Computed values

- BaCa4Pd5 in P4/mmm, tetragonal, Pd-site Au (Au(Pd)) (13-fold site), 1 out of 20: MACE-MPA-0 (machine-learned potential) substitution energy E_sub -0.33 eV
- ScCr2Te4 in C2/m, monoclinic, (010) surface, slab thickness = 9.9 Å: r2SCAN meta-GGA average DOS within approximately ±0.2 eV of the Fermi level 0.333 states/eV per atom, spin polarisation in the vicinity of the Fermi level 99.80 %, largest atomic spin magnetic moment 3.700 Bohr magnetons
- Tl3SeF in P21/m, (010) surface, 8.5 Å film: r2SCAN meta-GGA E_surf 0.16 J/m2
- Ca2PdIn in P4/mmm, (110) surface, 9.9 Å film: HSE06 hybrid DFT (remark: doubtful: it includes the strain energy of another functional's geometry) E_surf 0.63 J/m2
- Mg6W3O14N in Cm, close pair: HSE06 hybrid DFT (remark: doubtful: two programs disagree under PBEsol) pair association energy (negative favors association) -2.617 eV
- CsCl-type MnPd: N12 average DOS within approximately ±0.4 eV of the Fermi level 0.770 states/eV per atom, largest atomic spin magnetic moment 3.643 Bohr magnetons [observed: MnPd (P4/mmm): ordered moment = 4.4 μB (for Mn, neutron diffraction)]
- Ta3Mn in P4/mmm, tetragonal, (110) surface, slab thickness = 6.6 Å: HISS+SOC calculated bandgap 0.00 eV
- BaZnGa in P63/mmc, hexagonal: PET-OMat-S (machine-learned potential) C44 13.38 GPa, VRH Poisson's ratio 0.332, polycrystalline P-wave velocity 3.066 km/s, polycrystalline shear wave velocity 1.540 km/s, Debye temperature from elastic constants 166.1 K
- HfTi3C2N2 in Pmmm, orthorhombic, neutral Hf vacancy (V(Hf)), 32-atom host supercell, chemical potentials taken from the elemental phases: PET-OMAD-S (machine-learned potential) energy of formation 6.82 eV
- GaSe, sheet: BLYP electron affinity 3.65 eV
- BaCd2 in Imma, orthorhombic, Ba-site La (La(Ba)), 1 out of 8: r2SCAN meta-GGA substitution energy E_sub 0.11 eV
- RuCo2Rh6 in Immm, orthorhombic: MACE-MPA-0 (machine-learned potential) Hill shear modulus 136.6 GPa, E_VRH 349.0 GPa, largest normal-mode wavenumber at the simulation cell's Brillouin-zone center 204.5 cm^-1, energy relative to the composition-weighted average of RuRh8 and RuCo8 in their I4/mmm forms 48.33 meV atom⁻¹, VRH Poisson's ratio 0.277, polycrystalline P-wave velocity 6.256 km/s
- PdCu4Zn5 in P4/mmm, tetragonal: DFT (PBEsol) mean atomic volume 12.6 A^3/atom
- Y2RuNi in P4/mmm, tetragonal, Y-site La (La(Y)), 1 out of 16: MACE-MPA-0 (machine-learned potential) substitution energy E_sub 0.40 eV
- ScZrGe in P4/nmm: DFT (PBEsol) mean atomic volume 20.2 A^3/atom
- Ca5Au4Ge in P4/mmm, tetragonal: HSE06 hybrid DFT average DOS within approximately ±0.2 eV of the Fermi level 0.493 states/eV per atom